DFT results

hexagonal InYAl in No. 189 / r2SCAN / density 5.463 g/cm³ / mean distance to the nearest neighbour 2.880 Å / lattice constant a 7.502 Å / lattice constant c 4.316 Å / mean distance from the Al site to its 9 nearest neighbours 3.005 Å